Simulation summary

At the DFT-PBE level, Y₂InGaO₆ (P-6m2) (under an applied pressure of 6 GPa) shows a dilatation ΔV/V of -3.640 %.
According to DFT-PBE, Cr₅Te₈ (P-3m1) (under an applied pressure of 1 GPa) has a dilatation ΔV/V of -3.654 %.